Task: estimate the transition-state theory with Eckart tunneling on ωB97M-V//ωB97X-D3(BJ) result for the gas-phase ligand exchange Rh(CH2CHCHCH2)Cp + AlCl3 → Rh(CH2CHCHCH2)Cl + AlCpCl2 (remark: not checked against measurements; in ωB97M-V at 300 °C it's limited by the products' separation, so only an upper bound; overstated, as the saddle lies below the reactants).
Answer: log10(k$_{∞}$/k$_{coll}$) at 100 °C -19.1, log10(k$_{∞}$/k$_{coll}$) at 200 °C -14.8, log10(k$_{∞}$/k$_{coll}$) at 300 °C -11.9 and log10(k$_{∞}$/k$_{coll}$) at 400 °C -10.0

Task: estimate the transition-state theory with Eckart tunneling on ωB97M-V//ωB97X-D3(BJ) result for the gas-phase ligand exchange Cu(iPr-amd) + Al(CH3)2Cl → CuCl + Al(iPr-amd)(CH3)2 (iPr-amd: N,N'-diisopropylacetamidinate) (remark: not checked against measurements; in ωB97M-V at 300 °C it's limited by collisions, so only an upper bound; overstated, as the saddle lies below the reactants; the pair may be trapped as a complex).
Answer: log10(k$_{∞}$/k$_{coll}$) at 100 °C 0.0, log10(k$_{∞}$/k$_{coll}$) at 200 °C 0.0, log10(k$_{∞}$/k$_{coll}$) at 300 °C 0.0 and log10(k$_{∞}$/k$_{coll}$) at 400 °C 0.0

Q: What does transition-state theory with Eckart tunneling on ωB97M-V//ωB97X-D3(BJ) give for the gas-phase abstraction Ir(MeCp)(chd) + NH2 → Ir(cyclo[C(CH2)CHCHCHCH])(chd) + NH3 (chd: 1,3-cyclohexadiene) (remark: not checked against measurements)?
A: The log10(k$_{∞}$/k$_{coll}$) at 100 °C is -7.9, the log10(k$_{∞}$/k$_{coll}$) at 200 °C is -7.4, the log10(k$_{∞}$/k$_{coll}$) at 300 °C is -7.0 and the log10(k$_{∞}$/k$_{coll}$) at 400 °C is -6.6.

Task: estimate the transition-state theory with Eckart tunneling on ωB97M-V//ωB97X-D3(BJ) result for the gas-phase abstraction WH2Cp2 + Cl → WHCp2 + HCl (remark: not checked against measurements; in ωB97M-V at 300 °C it's limited by collisions, so only an upper bound; overstated, as the saddle lies below the reactants; strong spin-orbit coupling is left out).
Answer: log10(k$_{∞}$/k$_{coll}$) at 100 °C 0.0, log10(k$_{∞}$/k$_{coll}$) at 200 °C 0.0, log10(k$_{∞}$/k$_{coll}$) at 300 °C 0.0 and log10(k$_{∞}$/k$_{coll}$) at 400 °C 0.0